First-principles data

A surface Pt atom (bonded to 9 Pt, and to O of the adsorbate; level with the adsorbate-free surface's top heavy atom; one of 2 alike) beside intact adsorbed OH on bare Pt(111) (coverage 0.94 per nm²) was studied in r²SCAN+rVV10, where its shortest Pt–Pt bond equals 2.69 Å, its maximum Pt–Pt bond length equals 2.95 Å and its bond length between surface Pt and adsorbate O equals 2.13 Å.